DFT results

Mg4Sn3S7 (Imm2) (at 0.5 GPa) was studied in GW (G0W0@r2SCAN), where its computed energy gap equals 0.62 eV.